Calculated properties

crystal & system & theory & magnitude of the imaginary frequency [cm-1] & total Hirshfeld charge on the first reactant's atoms [e] \\
\hline
gas-phase transition state leading from Rh(CH₂CHCH₂)(CO)₂ and H₂ to the oxidative-addition product RhH₂(CH₂CHCH₂)(CO)₂ & step 2 of 2 along the singlet reaction coordinate & ωB97X-D3(BJ) & 769 & 0.08 \\